Within HISS, Ga-site Sn (Sn_{Ga}) in MnGaGe (space group P4/nmm, tetragonal) (site fraction 1/8) (remark: doubtful) is found to have a net spin moment of the cell of 32.96 μB.
Within PBEsol, In-site Sn (Sn_{In}) in Au₅In (space group R32, rhombohedral) (site fraction 1/4) (remark: doubtful) is found to have a density of states within about 0.4 eV of the Fermi level of 0.344 states/eV per atom.
Pt-site Li (Li_{Pt}) in Cr3Si-type Mo₃Pt (site fraction 1/8) was studied in SCAN+rVV10, where its density of states within about 0.4 eV of the Fermi level equals 0.911 states/eV per atom.
Ge-site Ga (Ga_{Ge}) in alpha-cristobalite germanium dioxide (space group P4₁2₁2, tetragonal) (site fraction 1/8) was studied in PBEsol+D3(BJ) (remark: doubtful: it includes the strain energy of another functional's geometry), where its substitution energy equals 1.99 eV.
TaMnNi₃Rh₃ (space group Amm2, orthorhombic) was studied in PBEsol, where its energy of formation equals -0.29 eV per atom.
A (010)-oriented surface of SrNi₂ZnF₈ (space group Cmmm, orthorhombic) (10.5 Å slab) was studied in r²SCAN+rVV10, where its ionization potential equals 6.24 eV.
Within LDA+U, PbCuF₄ (space group C2/m, monoclinic) is found to have a largest spin moment on one atom of 0.730 μB.
A neutral vacant Y site (Va_{Y}) in a sheet of YHBrI (supercell of 36 atoms) was studied in vdW-DF2 (remark: doubtful), where its electron affinity equals 5.68 eV.
Within r2SCAN, a neutral vacant O site (Va_{O}) (site 5 of 7) in MgZn₆O₇ (space group R3m, rhombohedral) (supercell of 42 atoms) is found to have a mean outward shift of the defect site's first shell of neighbours of -0.204 Å and a largest shift of a host atom of 0.297 Å.
Within PET-MAD-S 1.6 (machine-learned potential), Y₂Pt₃ZnCd₂ (space group Cm, monoclinic) is found to have a volume of 20.1 Å³ per atom.
Within MACE-MPA-0 (machine-learned potential), IrRhNi₂Al₄ (space group R3̄m, rhombohedral) is found to have a shear modulus (Hill average) of 59.25 GPa, a Young's modulus (Hill average) of 161.0 GPa, an elastic constant C11 of 304.9 GPa, an elastic constant C12 of 146.1 GPa, an elastic constant C13 of 118.2 GPa and an elastic constant C33 of 333.3 GPa.
A sheet of Ca2HgBr6 (space group C2/m) (3 layers) was studied in rVV10, where its ionization potential equals 7.20 eV.